Calculated properties

## RhO2F6 (P-1, triclinic), at 4 GPa
HSE06+D3(BJ) results
maximum site-projected spin moment: 1.360 μ_B

## Sn2PbZnP3Sb (P1, triclinic), +1% biaxial strain in the (100) plane, other dimensions held
DFT-r2SCAN results
E(ε) − E(0): 1.738 meV/atom
avg. in-plane stress (+ = tension): 0.998 GPa

## Pb2SbAsO4I2 (Amm2)
DFT-r2SCAN results
average volume per atom: 21.7 Å³/atom

## Pt3STe5 (R3)
rVV10 results
K0: 52 GPa

## NbIrSi (F-43m)
TASK results
conduction-band effective mass: 0.23 m0

## MgSi (Pnma, orthorhombic)
DFT-r2SCAN results
electron-phonon mass enhancement parameter λ: 0.396
electronic mean free path at T = 300 K: 6.836 nm

## RhCaN (P4/mmm, tetragonal)
optB88-vdW results
K0: 111 GPa

## Ga4NPSbAs (I-4)
DFT-PBEsol results
lowest Γ-point phonon frequency excluding acoustic modes (imaginary reported as negative): 79.92 cm-1

## Ga4P2AsSb (Pmm2, orthorhombic)
DFT-r2SCAN results
average volume per atom: 22.8 Å³/atom

## CuCa2SrBa (P4/mmm, tetragonal)
DFT-PBEsol results
remark: without LO-TO splitting
maximum zone-center phonon frequency (no LO-TO splitting): 186 cm-1

## VPd2Cu (P4/mmm)
r2SCAN+rVV10 results
remark: doubtful: it includes the strain energy of another functional's geometry
heat of formation: -0.19 eV atom⁻¹

## TiLiTe2 (P-3m1, trigonal), on the lattice of LiScTe2
DFT (LDA) results
magnetization M: 0.18 μ_B/atom

## Zr2S (P-3m1, trigonal)
DFT-HSE06 results
remark: doubtful: it includes the strain energy of another functional's geometry
heat of formation: -1.25 eV atom⁻¹

## WHfSi (Ima2, orthorhombic)
vdW-DF-C09 results
density of electronic states g(E) within roughly 0.2 eV on either side of the Fermi level: 0.520 states/eV per atom

## Zn4SSe2Te (R3m, rhombohedral)
r2SCAN+SOC results
remark: doubtful: it includes the strain energy of another functional's geometry
heat of formation: -0.47 eV atom⁻¹

## AlTl3In3As7 (R3m, rhombohedral)
HISS results
computed band gap Eg: 0.00 eV